We ran r2SCAN on the Co-Al compound Co2Al9 (P21/c) (at 300 K) (remark: metallic, and in good metals electrons carry most of the heat; the lattice part leaves out scattering by electrons, so may be too high) and found that its κ_e (Wiedemann–Franz, 300 K) is 26 W m⁻¹ K⁻¹, its lattice thermal conductivity along the a axis is 4.6 W m⁻¹ K⁻¹, its κ_lat (b axis) is 4.0 W m⁻¹ K⁻¹ and its c-axis lattice thermal conductivity is 4.3 W m⁻¹ K⁻¹.
When B11 TiAg (P4/nmm) (at 300 K) is calculated with r2SCAN (remark: metallic, and in good metals electrons carry most of the heat; the lattice part leaves out scattering by electrons, so may be too high), the κ_e (Wiedemann–Franz, 300 K) is 71 W m⁻¹ K⁻¹, the lattice thermal conductivity along the a axis is 11 W m⁻¹ K⁻¹, the κ_lat (b axis) is 11 W m⁻¹ K⁻¹ and the c-axis lattice thermal conductivity is 3.1 W m⁻¹ K⁻¹.
We ran r2SCAN on CrB-type NbB (at 300 K) (remark: metallic, and in good metals electrons carry most of the heat; the lattice part leaves out scattering by electrons, so may be too high) and found that its κ_e (Wiedemann–Franz, 300 K) is 76 W m⁻¹ K⁻¹, its κ_lat is 230 W m⁻¹ K⁻¹, its isotope-pure lattice thermal conductivity (LTC) is 240 W m⁻¹ K⁻¹, its lattice thermal conductivity at a grain size of 100 nm is 49 W m⁻¹ K⁻¹, its lattice component of thermal diffusivity is 88 mm²/s, its isochoric volumetric heat capacity is 2.66 MJ/(m³ K) and its mode-heat-capacity-weighted average anharmonic linewidth as a percentage of frequency is 0.17. In experiments on NbB (Cmcm), the thermal conductivity is 15.6 W/(m K) (δ, CrB type).
When V3S (vanadium sulfide) (I-42m) (at 300 K) is calculated with r2SCAN (remark: metallic, and in good metals electrons carry most of the heat; the lattice part leaves out scattering by electrons, so may be too high), the κ_e (Wiedemann–Franz, 300 K) is 3.9 W m⁻¹ K⁻¹, the lattice thermal conductivity along the a axis is 9.9 W m⁻¹ K⁻¹, the κ_lat (b axis) is 9.9 W m⁻¹ K⁻¹ and the c-axis lattice thermal conductivity is 12 W m⁻¹ K⁻¹.
When Rh (Fm-3m) (at 300 K) is calculated with r2SCAN (remark: metallic, and in good metals electrons carry most of the heat; the lattice part leaves out scattering by electrons, so may be too high), the κ_e (Wiedemann–Franz, 300 K) is 160 W m⁻¹ K⁻¹, the κ_lat is 50 W m⁻¹ K⁻¹, the isotope-pure lattice thermal conductivity (LTC) is 50 W m⁻¹ K⁻¹, the lattice thermal conductivity at a grain size of 100 nm is 32 W m⁻¹ K⁻¹, the lattice component of thermal diffusivity is 18 mm²/s, the isochoric volumetric heat capacity is 2.85 MJ/(m³ K) and the mode-heat-capacity-weighted average anharmonic linewidth as a percentage of frequency is 0.35. Experiment gives it a thermal conductivity of 150 W/(m K) (293 K).
We ran r2SCAN on A15 Mo3Al (at 300 K) (remark: metallic, and in good metals electrons carry most of the heat; the lattice part leaves out scattering by electrons, so may be too high) and found that its κ_e (Wiedemann–Franz, 300 K) is 34 W m⁻¹ K⁻¹, its κ_lat is 51 W m⁻¹ K⁻¹, its isotope-pure lattice thermal conductivity (LTC) is 69 W m⁻¹ K⁻¹, its lattice thermal conductivity at a grain size of 100 nm is 21 W m⁻¹ K⁻¹, its lattice component of thermal diffusivity is 21 mm²/s, its isochoric volumetric heat capacity is 2.45 MJ/(m³ K) and its mode-heat-capacity-weighted average anharmonic linewidth as a percentage of frequency is 0.33. In experiments on it, the thermal conductivity is 32.1 W/(m K).
When V2C (P-3m1) (at 300 K) is calculated with r2SCAN (remark: metallic, and in good metals electrons carry most of the heat; the lattice part leaves out scattering by electrons, so may be too high), the κ_e (Wiedemann–Franz, 300 K) is 30 W m⁻¹ K⁻¹, the κ_lat is 150 W m⁻¹ K⁻¹, the isotope-pure lattice thermal conductivity (LTC) is 150 W m⁻¹ K⁻¹, the lattice thermal conductivity at a grain size of 100 nm is 62 W m⁻¹ K⁻¹, the lattice component of thermal diffusivity is 53 mm²/s, the isochoric volumetric heat capacity is 2.80 MJ/(m³ K) and the mode-heat-capacity-weighted average anharmonic linewidth as a percentage of frequency is 0.27.
When the Co-Ga compound CoGa3 (P42/mnm) (at 300 K) is calculated with r2SCAN (remark: metallic, and in good metals electrons carry most of the heat; the lattice part leaves out scattering by electrons, so may be too high), the κ_e (Wiedemann–Franz, 300 K) is 10 W m⁻¹ K⁻¹, the phonon thermal conductivity in the a direction inside one 100 nm grain is 1.9 W m⁻¹ K⁻¹, the lattice thermal conductivity along the b axis within a single 100 nm grain is 1.9 W m⁻¹ K⁻¹ and the phonon thermal conductivity in the c direction inside one 100 nm grain is 1.2 W m⁻¹ K⁻¹.
When orthorhombic Y3Ge5 (at 300 K) is calculated with r2SCAN (remark: metallic, and in good metals electrons carry most of the heat; the lattice part leaves out scattering by electrons, so may be too high), the κ_e (Wiedemann–Franz, 300 K) is 6.0 W m⁻¹ K⁻¹, the κ_lat is 1.3 W m⁻¹ K⁻¹, the isotope-pure lattice thermal conductivity (LTC) is 1.3 W m⁻¹ K⁻¹, the lattice thermal conductivity at a grain size of 100 nm is 1.1 W m⁻¹ K⁻¹, the lattice component of thermal diffusivity is 0.72 mm²/s, the isochoric volumetric heat capacity is 1.85 MJ/(m³ K) and the mode-heat-capacity-weighted average anharmonic linewidth as a percentage of frequency is 2.8.
When ScIn2S4 (Imma) (at 300 K) is calculated with r2SCAN (remark: metallic, and in good metals electrons carry most of the heat; the lattice part leaves out scattering by electrons, so may be too high), the κ_e (Wiedemann–Franz, 300 K) is 4.5 W m⁻¹ K⁻¹, the phonon thermal conductivity in the a direction inside one 100 nm grain is 1.4 W m⁻¹ K⁻¹, the lattice thermal conductivity along the b axis within a single 100 nm grain is 1.1 W m⁻¹ K⁻¹ and the phonon thermal conductivity in the c direction inside one 100 nm grain is 1.2 W m⁻¹ K⁻¹.
When YGe2 (Cmmm) (at 300 K) is calculated with r2SCAN (remark: metallic, and in good metals electrons carry most of the heat; the lattice part leaves out scattering by electrons, so may be too high), the κ_e (Wiedemann–Franz, 300 K) is 13 W m⁻¹ K⁻¹, the κ_lat is 1.5 W m⁻¹ K⁻¹, the isotope-pure lattice thermal conductivity (LTC) is 1.5 W m⁻¹ K⁻¹, the lattice thermal conductivity at a grain size of 100 nm is 1.3 W m⁻¹ K⁻¹, the lattice component of thermal diffusivity is 0.80 mm²/s, the isochoric volumetric heat capacity is 1.86 MJ/(m³ K) and the mode-heat-capacity-weighted average anharmonic linewidth as a percentage of frequency is 4.5.
We ran r2SCAN on orthorhombic Fe3B (Pnma) (at 300 K) (remark: metallic, and in good metals electrons carry most of the heat; the lattice part leaves out scattering by electrons, so may be too high) and found that its κ_e at 300 K (Wiedemann–Franz, PBEsol) is 7.5 W m⁻¹ K⁻¹, its κ_lat is 12 W m⁻¹ K⁻¹, its isotope-pure lattice thermal conductivity (LTC) is 12 W m⁻¹ K⁻¹, its lattice thermal conductivity at a grain size of 100 nm is 8.0 W m⁻¹ K⁻¹, its lattice component of thermal diffusivity is 3.4 mm²/s, its isochoric volumetric heat capacity is 3.46 MJ/(m³ K) and its mode-heat-capacity-weighted average anharmonic linewidth as a percentage of frequency is 0.72.
We ran r2SCAN on Cr23C6-type Co23B6 (at 300 K) (remark: metallic, and in good metals electrons carry most of the heat; the lattice part leaves out scattering by electrons, so may be too high) and found that its κ_e at 300 K (Wiedemann–Franz, PBEsol) is 29 W m⁻¹ K⁻¹, its κ_lat is 6.4 W m⁻¹ K⁻¹, its isotope-pure lattice thermal conductivity (LTC) is 6.4 W m⁻¹ K⁻¹, its lattice thermal conductivity at a grain size of 100 nm is 4.5 W m⁻¹ K⁻¹, its lattice component of thermal diffusivity is 1.7 mm²/s, its isochoric volumetric heat capacity is 3.66 MJ/(m³ K) and its mode-heat-capacity-weighted average anharmonic linewidth as a percentage of frequency is 0.89.
We ran r2SCAN on TiN (titanium nitride) (at 300 K) (remark: metallic, and in good metals electrons carry most of the heat; the lattice part leaves out scattering by electrons, so may be too high) and found that its κ_e (Wiedemann–Franz, 300 K) is 44 W m⁻¹ K⁻¹, its κ_lat is 90 W m⁻¹ K⁻¹, its isotope-pure lattice thermal conductivity (LTC) is 130 W m⁻¹ K⁻¹, its lattice thermal conductivity at a grain size of 100 nm is 31 W m⁻¹ K⁻¹, its lattice component of thermal diffusivity is 28 mm²/s, its isochoric volumetric heat capacity is 3.22 MJ/(m³ K) and its mode-heat-capacity-weighted average anharmonic linewidth as a percentage of frequency is 1.3. In the lab, TiN (Fm-3m) shows a thermal conductivity of 29.1 W/(m K) (fcc).
We ran r2SCAN on the Ta-Pt compound TaPt3 (Pmmn) (at 300 K) (remark: metallic, and in good metals electrons carry most of the heat; the lattice part leaves out scattering by electrons, so may be too high) and found that its κ_e (Wiedemann–Franz, 300 K) is 22 W m⁻¹ K⁻¹, its κ_lat is 6.2 W m⁻¹ K⁻¹, its isotope-pure lattice thermal conductivity (LTC) is 6.3 W m⁻¹ K⁻¹, its lattice thermal conductivity at a grain size of 100 nm is 4.9 W m⁻¹ K⁻¹, its lattice component of thermal diffusivity is 2.4 mm²/s, its isochoric volumetric heat capacity is 2.58 MJ/(m³ K) and its mode-heat-capacity-weighted average anharmonic linewidth as a percentage of frequency is 1.0.
We ran r2SCAN on Ta3Al2C (tantalum aluminum carbide) (P4132) (at 300 K) (remark: metallic, and in good metals electrons carry most of the heat; the lattice part leaves out scattering by electrons, so may be too high) and found that its κ_e (Wiedemann–Franz, 300 K) is 10 W m⁻¹ K⁻¹, its κ_lat is 12 W m⁻¹ K⁻¹, its isotope-pure lattice thermal conductivity (LTC) is 12 W m⁻¹ K⁻¹, its lattice thermal conductivity at a grain size of 100 nm is 5.7 W m⁻¹ K⁻¹, its lattice component of thermal diffusivity is 5.0 mm²/s, its isochoric volumetric heat capacity is 2.39 MJ/(m³ K) and its mode-heat-capacity-weighted average anharmonic linewidth as a percentage of frequency is 0.64.